Q: What does PBEsol on HSE06 geometries give for the Ge_Al-Va_N associate in w-AlN (q = -3, S = 1/2, approximate Cs symmetry)?
A: The net spin on all the Al atoms is 0.29 electrons, the net spin on all the Ge atoms is 0.34 electrons and the net spin on all the N atoms is 0.37 electrons.